Ca2CuAu3Zn4 (P-4m2); r²SCAN; interband ε2 (3 eV) 4.8; interband ε2 (5 eV) 5.3